DFT results

HSE12s gives a neutral La vacancy in La2Zn4SnGe3 [P-4m2] (30-atom cell) a density of states within about 0.4 eV of the Fermi energy of 0.195 states/eV per atom.
DFT (PBEsol) gives the (100) surface of Ta4Pt [I4/m] (3.5 Å film) a work function φ of 3.8 eV.
DFT (PBEsol) predicts that ZnAlGaSe4 [Imma] has a cell volume per atom of 21 Å³ per atom.
DFT (PBEsol) gives a thin (11-20)-oriented layer of CdInSbSe (approximately 9 Å thick, indexed in the ordered unit cell, with P on the outermost Sb sites) an E_vac − E_CBM of 4.3 eV.